Calculated properties

Tl4GaI5 in I4
functional: r2SCAN+rVV10
field gradient Vzz (Tl): 1.34 ×10²¹ V/m²
field gradient's asymmetry (Tl): 0.45
field gradient Vzz (Ga): 1.35 ×10²¹ V/m²
field gradient's asymmetry (Ga): 0.00
quadrupole coupling size (Ga): 5.59 MHz
highest NQR line (Ga): 2.80 MHz